Simulation summary

NiAu2AlO6 (space group C2/c)
functional: r²SCAN+U shifted to the HSE06 gap
theoretical energy difference ΔE (absorption onset minus band gap): 0.04 eV
threshold energy for direct absorption of 10 per micrometer: 2.59 eV
absorption coefficient at 589 nm from direct transitions: 0.00 per μm
maximum theoretical PV efficiency for a 0.5-micrometer-thick absorber (direct absorption only): 15.3 %

strontium aluminum tantalate (space group P4/mmm)
functional: r²SCAN shifted to the HSE06 gap
theoretical energy difference ΔE (absorption onset minus band gap): 2.32 eV
threshold energy for direct absorption of 10 per micrometer: 4.96 eV
absorption coefficient at 589 nm from direct transitions: 0.00 per μm
maximum theoretical PV efficiency for a 0.5-micrometer-thick absorber (direct absorption only): 0.0 %

C22H17P (space group P21)
functional: r²SCAN+rVV10 shifted to the HSE06 gap
theoretical energy difference ΔE (absorption onset minus band gap): 0.06 eV
threshold energy for direct absorption of 10 per micrometer: 2.61 eV
absorption coefficient at 589 nm from direct transitions: 0.00 per μm
maximum theoretical PV efficiency for a 0.5-micrometer-thick absorber (direct absorption only): 10.2 %

CsRbAgBi (space group Ama2)
functional: r²SCAN shifted to the HSE06 gap with spin–orbit coupling
theoretical energy difference ΔE (absorption onset minus band gap): 0.45 eV
threshold energy for direct absorption of 10 per micrometer: 1.83 eV
absorption coefficient at 589 nm from direct transitions: 26 per μm
maximum theoretical PV efficiency for a 0.5-micrometer-thick absorber (direct absorption only): 21.0 %

TaMoS4 (space group Pm)
functional: r²SCAN+rVV10 shifted to the HSE06 gap
theoretical energy difference ΔE (absorption onset minus band gap): 0.15 eV
threshold energy for direct absorption of 10 per micrometer: 0.74 eV
absorption coefficient at 589 nm from direct transitions: 1.3 per μm
maximum theoretical PV efficiency for a 0.5-micrometer-thick absorber (direct absorption only): 16.5 %

SrV2O(PO4)2 (space group Pnma)
functional: r²SCAN+U shifted to the HSE06 gap
theoretical energy difference ΔE (absorption onset minus band gap): 0.84 eV
threshold energy for direct absorption of 10 per micrometer: 4.63 eV
absorption coefficient at 589 nm from direct transitions: 0.00 per μm
maximum theoretical PV efficiency for a 0.5-micrometer-thick absorber (direct absorption only): 6.8 %

Ca3Zr2SnN6 (space group C2/m)
functional: r²SCAN shifted to the HSE06 gap
theoretical energy difference ΔE (absorption onset minus band gap): 0.66 eV
threshold energy for direct absorption of 10 per micrometer: 2.99 eV
absorption coefficient at 589 nm from direct transitions: 0.00 per μm
maximum theoretical PV efficiency for a 0.5-micrometer-thick absorber (direct absorption only): 6.3 %

ZnIn2Te2S2 (space group C2)
functional: r²SCAN+rVV10 shifted to the HSE06 gap
theoretical energy difference ΔE (absorption onset minus band gap): 0.37 eV
threshold energy for direct absorption of 10 per micrometer: 2.71 eV
absorption coefficient at 589 nm from direct transitions: 2.2 per μm
maximum theoretical PV efficiency for a 0.5-micrometer-thick absorber (direct absorption only): 23.4 %

SrMg2Bi2 (space group C2/m)
functional: r²SCAN shifted to the HSE06 gap with spin–orbit coupling
theoretical energy difference ΔE (absorption onset minus band gap): 0.42 eV
threshold energy for direct absorption of 10 per micrometer: 1.50 eV
absorption coefficient at 589 nm from direct transitions: 33 per μm
maximum theoretical PV efficiency for a 0.5-micrometer-thick absorber (direct absorption only): 0.3 %

Ca2CoTiO6 (space group P21/c)
functional: r²SCAN+U shifted to the HSE06 gap
theoretical energy difference ΔE (absorption onset minus band gap): 0.11 eV
threshold energy for direct absorption of 10 per micrometer: 2.70 eV
absorption coefficient at 589 nm from direct transitions: 0.00 per μm
maximum theoretical PV efficiency for a 0.5-micrometer-thick absorber (direct absorption only): 11.4 %

Rb2OsBr2Cl4 (space group Fmmm)
functional: r²SCAN+rVV10 shifted to the HSE06 gap
theoretical energy difference ΔE (absorption onset minus band gap): 1.23 eV
threshold energy for direct absorption of 10 per micrometer: 2.71 eV
absorption coefficient at 589 nm from direct transitions: 0.31 per μm
maximum theoretical PV efficiency for a 0.5-micrometer-thick absorber (direct absorption only): 6.5 %

Cs3NaCr2Br9 (space group P-3m1)
functional: r²SCAN+U+rVV10 shifted to the HSE06 gap
theoretical energy difference ΔE (absorption onset minus band gap): 0.02 eV
threshold energy for direct absorption of 10 per micrometer: 0.56 eV
absorption coefficient at 589 nm from direct transitions: 5.4 per μm
maximum theoretical PV efficiency for a 0.5-micrometer-thick absorber (direct absorption only): 9.4 %

Ba3Si2P4 (space group C2/c)
functional: r²SCAN+rVV10 shifted to the HSE06 gap
theoretical energy difference ΔE (absorption onset minus band gap): 0.40 eV
threshold energy for direct absorption of 10 per micrometer: 2.18 eV
absorption coefficient at 589 nm from direct transitions: 8.3 per μm
maximum theoretical PV efficiency for a 0.5-micrometer-thick absorber (direct absorption only): 20.9 %

UTiCl6 (space group C2/m)
functional: r²SCAN+U+rVV10 shifted to the HSE06 gap
theoretical energy difference ΔE (absorption onset minus band gap): 0.00 eV
threshold energy for direct absorption of 10 per micrometer: 0.96 eV
absorption coefficient at 589 nm from direct transitions: 0.42 per μm
maximum theoretical PV efficiency for a 0.5-micrometer-thick absorber (direct absorption only): 26.0 %

Cs2Pt3Po4 (space group Fmmm)
functional: r²SCAN shifted to the HSE06 gap with spin–orbit coupling
theoretical energy difference ΔE (absorption onset minus band gap): 0.18 eV
threshold energy for direct absorption of 10 per micrometer: 1.42 eV
absorption coefficient at 589 nm from direct transitions: 32 per μm
maximum theoretical PV efficiency for a 0.5-micrometer-thick absorber (direct absorption only): 24.8 %

C19H16N2O4 (space group P1)
functional: r²SCAN+rVV10 shifted to the HSE06 gap
theoretical energy difference ΔE (absorption onset minus band gap): 0.46 eV
threshold energy for direct absorption of 10 per micrometer: 3.57 eV
absorption coefficient at 589 nm from direct transitions: 0.00 per μm
maximum theoretical PV efficiency for a 0.5-micrometer-thick absorber (direct absorption only): 1.9 %